DFT results

Task: estimate the DFT (r2SCAN) result for orthorhombic BeZnSeTe (P222<sub>1</sub>).
Answer: energy relative to the Pmm2 order -1.207 meV/atom

Q: What does mBEEF give for orthorhombic ordered Mg<sub>0.5</sub>Hg<sub>0.25</sub>Zn<sub>0.25</sub>Se<sub>0.25</sub>Te<sub>0.75</sub> (Amm2) (remark: doubtful: it includes the strain energy of another functional's geometry)?
A: The energy relative to the Pmm2 order is -25.84 meV/atom.

Task: estimate the hybrid DFT (HSE06) result for GaInPAs (Ima2).
Answer: energy relative to the Pmm2 order 6.265 meV/atom

Task: estimate the vdW-DF result for MoCu3RuNi3 (Amm2) (remark: doubtful: it includes the strain energy of another functional's geometry).
Answer: energy relative to the Pmm2 order -32.18 meV/atom

Task: estimate the optPBE-vdW result for monoclinic Ni<sub>4</sub>Sn<sub>3</sub>Sb (C2/c) (remark: doubtful: it includes the strain energy of another functional's geometry).
Answer: energy relative to the Pmm2 order -0.545 meV/atom

Task: estimate the revTPSS result for tetragonal ordered Cd<sub>0.5</sub>Hg<sub>0.5</sub>S<sub>0.5</sub>Se<sub>0.5</sub> (I-4m2) (remark: doubtful: it includes the strain energy of another functional's geometry).
Answer: energy relative to the Pmm2 order -0.804 meV/atom

Task: estimate the MACE-MPA-0 (machine-learned potential) result for monoclinic ordered TiS<sub>0.5</sub>Se<sub>1.5</sub> (Cm) (remark: doubtful: it includes the strain energy of another functional's geometry).
Answer: energy relative to the Pmm2 order -1.140 meV/atom

Q: What does DFT-LDA give for orthorhombic ordered YSc<sub>0.5</sub>Ga<sub>0.5</sub>N<sub>2</sub> (Pmmm) (remark: doubtful: it includes the strain energy of another functional's geometry)?
A: The energy relative to the Pmm2 order is 69.94 meV/atom.

Q: What does DFT (PBEsol) give for Ga2Al2AsSb3 (Fmm2) (Aem2 order)?
A: The energy relative to the Pmm2 order is -3.015 meV/atom.

Task: estimate the hybrid DFT (HSE06) result for triclinic YTiAu<sub>6</sub> (P1) (ordering with P1 symmetry, 50% of pairs unlike) (remark: doubtful: it includes the strain energy of another functional's geometry).
Answer: energy relative to the Pmm2 order 5.732 meV/atom